DFT results

| Crystal | Space group | Theory | Remark | B/G | Longitudinal sound velocity [km s⁻¹] | Transverse wave speed c_T [km s⁻¹] | Average acoustic velocity [km s⁻¹] | Debye temperature [K] | κ_ph,min [W/m-K] |
|---|---|---|---|---|---|---|---|---|---|
| rhombohedral Ba₆RhAgAu₂ | R3, #146 | DFT-r2SCAN | metallic, and in good metals electrons carry most of the heat | 2.20 | 2.32 | 1.23 | 1.38 | 117 | 0.22 |
| tetragonal HfMn₂Pd₉ | P4/mmm, #123 | DFT-r2SCAN | metallic, and in good metals electrons carry most of the heat | 2.51 | 4.77 | 2.43 | 2.72 | 328 | 0.87 |
| orthorhombic Pd₄AuTe | Cmmm, #65 | DFT-r2SCAN | metallic, and in good metals electrons carry most of the heat | 7.48 | 3.76 | 1.27 | 1.44 | 168 | 0.54 |
| monoclinic MnRe₂O₈ | C2/m, #12 | r2SCAN+U+rVV10 | - | 1.15 | 2.90 | 1.84 | 2.03 | 247 | 0.62 |